1. hfac adsorbed on Ir(100), hfac: hexafluoroacetylacetonate: r2SCAN+rVV10//rev-vdW-DF2 (remark: the same calculation in rev-vdW-DF2 missed its lab check) formation energy (against H2O(g), CH4(g), HF(g) and H2(g)) 8.08 eV
2. CCH2CHC on the (211) surface of rhodium precovered with 5.6 oxygen atoms per nm², 1.07 nm² cell: rev-vdW-DF2 (remark: this method missed its lab check on clean surfaces; the layer rearranges into a higher form than its reference, and a lower one may exist; the search may have missed a lower arrangement of the layer) formation energy (against CH4(g) and H2(g)) 4.17 eV, change in adsorption energy from the clean surface (positive if weaker) 0.71 eV